DFT results

[GGA-PBEsol] BaPtSO6 in P312, trigonal: lowest optical phonon at the zone centre (negative if imaginary) = 91.74 cm⁻¹, mean electronic relative permittivity = 4.679, long-wavelength refractive index (mean over directions) = 2.163, birefringence (extraordinary less ordinary index) = -0.448
[HSEsol] Cu3AgCl4 in I-42m, -1.6% biaxial strain in the (001) plane: lowest optical phonon at the zone centre (negative if imaginary) = 31.31 cm⁻¹
[r²SCAN] inverse perovskite Ti3InN, +1.5% axial strain in the [001] direction (remark: without LO-TO splitting): highest zone-center phonon frequency = 595 cm⁻¹
[optB88-vdW] Hf2Ge in I4/mcm, tetragonal: density of states within about 0.2 eV of the Fermi level = 0.356 states/eV per atom
[HSE] SrCO3 in R3m, rhombohedral, +1.5% axial strain in the [0001] direction: mean transverse strain = -0.219 %
[HSE] orthorhombic LaInO3 in Pnma: formation energy = -2.6 eV per atom
[r²SCAN] MAX-phase Mo2GaC, (0001) plane strained biaxially by +2%: strain normal to the (0001) plane = -2.269 %
[BLYP] GaB4P4Sb in Imm2, orthorhombic (remark: doubtful: it includes the strain energy of another functional's geometry): formation energy = -0.1 eV per atom
[HSE] In3AlP3Sb in Pmm2, orthorhombic: lattice constant a = 4.226 Å, lattice constant b = 8.379 Å, lattice constant c = 5.967 Å, density = 4.607 g/cm³, mean distance to the nearest neighbour = 2.499 Å, shortest distance from In to its first shell of neighbours = 2.535 Å
[HSE] BaPdGe3 in I4mm, tetragonal, 0.5 GPa: computed band gap = 0.0 eV
[GGA-PBEsol] Rb2SnMg2Te4 in C2/m: volume = 35 Å³ per atom
[r²SCAN] Y6In2O in Fm-3m, cubic: volume = 25 Å³ per atom